DFT results

Q: What does r²SCANh give for lithium metagermanate (Li2GeO3) in No. 36?
A: The ΔHf is -2.1 eV per atom.

Task: estimate the r²SCAN result for RbLaHf2O6 in No. 155.
Answer: ΔHf -3.5 eV per atom

Q: What does r²SCAN+rVV10 give for K3MnH5 in No. 140?
A: The ΔHf is -0.2 eV per atom.

Task: estimate the r²SCAN result for TcNiAl2 in No. 225.
Answer: ΔHf -0.5 eV per atom

Task: estimate the r²SCAN result for La2Ni2I in No. 187.
Answer: ΔHf -0.8 eV per atom

Task: estimate the r²SCAN+rVV10 result for ordered Cs1.5Rb0.5O in No. 164.
Answer: ΔHf -1.2 eV per atom

Q: What does r²SCAN give for half-Heusler ScNiSb in F-43m?
A: The ΔHf is -1.0 eV per atom.

Q: What does r²SCAN give for Ba2Ge in No. 62?
A: The ΔHf is -0.6 eV per atom.

Task: estimate the r²SCAN result for La2IrAu in Pbcm.
Answer: ΔHf -0.9 eV per atom

Q: What does r²SCAN give for VB4 in No. 58?
A: The ΔHf is -0.3 eV per atom.

Q: What does GGA-PBEsol give for Tm2Ir3Cu in No. 166?
A: The ΔHf is -0.7 eV per atom.

Q: What does GGA-PBE give for trilithium bismuthide (Li3Bi) in No. 87?
A: The ΔHf is -0.5 eV per atom.
As measured, Li3Bi (Fm-3m) has a formation enthalpy of -234 kJ/mol.

Q: What does r²SCAN+rVV10 give for Ta11Re2Os3Se2 in No. 99?
A: The ΔHf is -0.4 eV per atom.

Q: What does r²SCAN give for CsGeF3 in R3m?
A: The ΔHf is -2.6 eV per atom.

Q: What does r²SCAN+U give for Ba2MnInO5 in Ima2?
A: The ΔHf is -2.4 eV per atom.

Task: estimate the GGA-PBE result for Gd2S3-type scandium sesquioxide.
Answer: ΔHf -3.4 eV per atom
When Sc2O3 (Ia-3) is measured, the formation enthalpy is -455.4 kcal/mol (298 K).

Q: What does r²SCAN give for NaAsTe2 in No. 15?
A: The ΔHf is -0.4 eV per atom.

Task: estimate the GGA-PBE result for Li3OI in P63/mmc.
Answer: ΔHf -1.5 eV per atom

Q: What does r²SCAN give for ThTi2Si2C in No. 59?
A: The ΔHf is -0.4 eV per atom.

Q: What does r²SCAN+rVV10 give for Ba2MgHg3Bi4 in No. 115?
A: The ΔHf is -0.5 eV per atom.

Q: What does GGA-PBE give for Rb2AgMoF6 in Fm-3m?
A: The ΔHf is -2.2 eV per atom.

Q: What does r²SCAN give for TiMnAl in No. 38?
A: The ΔHf is -0.3 eV per atom.

Task: estimate the r²SCAN+U result for Lu2CrF8 in No. 65.
Answer: ΔHf -3.8 eV per atom

Task: estimate the r²SCAN result for Nb6Si2O11 in No. 164.
Answer: ΔHf -2.6 eV per atom

Task: estimate the r²SCAN+rVV10 result for Ba2Mn2SbAs3 in Imm2.
Answer: ΔHf -1.0 eV per atom

Q: What does GGA-PBE give for BaRu2P2 in No. 139?
A: The ΔHf is -1.0 eV per atom.

Q: What does r²SCAN give for Bi2Mg2Ti2O9 in Pbam?
A: The ΔHf is -2.6 eV per atom.

Task: estimate the r²SCAN result for Sr2LaFe2O7 in No. 139.
Answer: ΔHf -2.6 eV per atom

Q: What does r²SCAN give for LiCo3Si2 in No. 164?
A: The ΔHf is -0.4 eV per atom.

Q: What does r²SCAN give for CoSiSb in No. 31?
A: The ΔHf is 0.0 eV per atom.

Task: estimate the GGA-PBE result for Mn2VF6 in P42/mnm.
Answer: ΔHf -2.4 eV per atom

Task: estimate the r²SCAN result for Ca3PbN in No. 221.
Answer: ΔHf -0.9 eV per atom